Calculated properties

- Ti substituting for Al at the coincidence interface of Al3Sc(111) with Ta-terminated WC-type TaN(0001), one solute atom per 0.87 nm², matched at 1:4 surface cells, rotated by 0°, TaN strained by -1.6% and -1.6%: RPBE (remark: not checked against measurements; an idealized interface, with no sites tried inside the TaN) energy of the solute at its most stable segregation site minus that on a substitutional site in bulk Al₃Sc -0.01 eV